Calculated properties

Si2CGe [P3m1] by r2SCAN → formation energy from the elements 0.3 eV atom⁻¹
La3PTe2 [I4/mmm] by MACE-MPA-0 (machine-learned potential) → formation energy from the elements -1.6 eV atom⁻¹
SnGeSi4 [Imm2] by PET-OMAD-S (machine-learned potential) → formation energy from the elements 0.1 eV atom⁻¹
Zn4Mg3S3Se4 [Imm2] by PBEsol → formation energy from the elements -1.0 eV atom⁻¹